F1 Mo1 O5 V1 in P31m by Meep, on r²SCAN+U with the gap of HSE06 → extinction ratio of the wire-grid polariser at a wavelength of 248 nm 36.3 dB, transmittance of the wire-grid polariser at a wavelength of 248 nm 38 %
Tl2Ti2O7 in Fd-3m by Meep, on r²SCAN → extinction ratio of the wire-grid polariser at a wavelength of 248 nm 22.4 dB, transmittance of the wire-grid polariser at a wavelength of 248 nm 45 %